Simulation summary

At the r2SCAN+rVV10 level, a vacuum-separated ZrO2 (100) slab containing 6 cation layers and constructed from the monoclinic structure (space group P21/c) (adsorbate density 2 NH3/28 Å² on each face) (remark: not checked against measurements) shows a mean cation Bader charge in cation layer 1 (counted from the surface, mean of both faces) of 2.61 e, a mean cation Bader charge in cation layer 2 (counted from the surface, mean of both faces) of 2.67 e and a mean cation Bader charge in cation layer 3 (counted from the surface, mean of both faces) of 2.67 e.

According to r2SCAN+rVV10, a vacuum-separated HfO2 (001) slab containing 6 cation layers and constructed from the monoclinic structure (space group P21/c) (biaxially strained by +3%, no adsorbates) (remark: not checked against measurements) has a mean cation Bader charge in cation layer 1 (counted from the surface, mean of both faces) of 2.59 e, a mean cation Bader charge in cation layer 2 (counted from the surface, mean of both faces) of 2.64 e and a mean cation Bader charge in cation layer 3 (counted from the surface, mean of both faces) of 2.65 e.

According to r2SCAN+rVV10, a T-phase (P42/nmc) Hf0.5Zr0.5O2 (100) film with 8 layers of metal ions and vacuum on both sides (3.6 × 3.6 × 5.2 Å cell setting, Hf/Zr ordered in alternate layers, 2 O removed per 37 Å² of each surface and 2 F added per atom removed) (remark: not checked against measurements; it may have no barrier to the lower form; only metastable) has a mean cation Bader charge in cation layer 1 (counted from the surface, mean of both faces) of 2.70 e, a mean cation Bader charge in cation layer 2 (counted from the surface, mean of both faces) of 2.71 e, a mean cation Bader charge in cation layer 3 (counted from the surface, mean of both faces) of 2.68 e and a mean cation Bader charge in cation layer 4 (counted from the surface, mean of both faces) of 2.68 e.